AlNbCN in P3m1 | HSE06 | calculated bandgap 0.00 eV
ordered In0.25Al0.75As in P-4m2, point defect Ge_As (site 1 of 5), dopant: Ge, 3.12% | HISS | calculated max. energy gap near EF 1.116 eV | calculated energy gap between occupied and unoccupied states 0.000 eV | maximum site-projected spin moment 0.266 Bohr magnetons
WIr5Al4 in P4/mmm, (101) surface, 11.4 Å film | MACE-MPA-0 (machine-learned potential) | surface energy 2.74 J/m^2
Zr6Ti12O in R-3m | HSE06 (remark: doubtful: it includes the strain energy of another functional's geometry) | formation energy per atom -0.25 eV per atom